r2SCAN+rVV10 gives a freestanding (001)-oriented HfO$_2$ thin film 6 cation layers thick, cut from the ferroelectric orthorhombic Pca2_1 phase (polar axis c, with 2 × (F⁻ added on the positive face and O replaced by F on the negative face) per 26 Å² cell, faces named by its polarization as cut) (remark: not checked against measurements; the film left that phase as it relaxed, and what it became depends on the search) an average bond length in cation layer 1 from the positive polar surface of 2.079 Å, an average bond length in cation layer 2 from the positive polar surface of 2.124 Å, an average bond length in cation layer 3 from the positive polar surface of 2.124 Å, an average bond length in cation layer 4 from the positive polar surface of 2.124 Å, an average bond length in cation layer 5 from the positive polar surface of 2.124 Å and an average bond length in cation layer 6 from the positive polar surface of 2.079 Å.